trigonal CaMgPd2Si2 (space group P-3m1), -0.5% uniaxial deformation along [11-20] by SCAN+rVV10 => average DOS within approximately ±0.2 eV of the Fermi level 0.376 states/eV per atom